Calculated properties

compound; symmetry; functional; remark; formation energy [eV/atom]; measured
rhombohedral BiRuO3; R3m, #160; SevenNet-0 (machine-learned potential); doubtful: it relaxed to a cell whose proportions differ from the given one's by over 8%; -0.90; -
hexagonal In2PCl; P-6m2, #187; DFT (r2SCAN); doubtful: it includes the strain energy of another functional's geometry; -0.35; -
Ba2TiPbO6; Fm-3m; DFT (PBEsol); -; -2.50; -
Pb2HfTiO6; P4/mmm; DFT (PBEsol); doubtful: it includes the strain energy of another functional's geometry; -2.41; -
triclinic Hf3ZrO8; P-1, #2; revTPSS; doubtful: it includes the strain energy of another functional's geometry; -3.50; -
rhombohedral ZrTiO4 (zirconium titanate); R-3m, #166; DFT (PBEsol); -; -3.16; ZrTiO4 (Pbcn): formation enthalpy = -2024.1 kJ/mol (298 K)
HfNb3; P4/mmm; PET-OMat-S (machine-learned potential); -; 0.05; -
rhombohedral Cs4BiTaCl12; R-3m, #166; PBE+D3(BJ); -; -1.77; -
PbWSe4; P2/m; MACE-MPA-0 (machine-learned potential); doubtful: it includes the strain energy of another functional's geometry; -0.18; -
In2PSb; P3m1; DFT (r2SCAN); doubtful: it includes the strain energy of another functional's geometry; -0.25; -
orthorhombic TiW3; Ama2, #40; PBE+SOC; -; 0.06; -
B2 barium sulphide; -; PET-OMAD-S (machine-learned potential); -; -1.94; BaS (Fm-3m): formation enthalpy = -460 kJ/mol (298 K)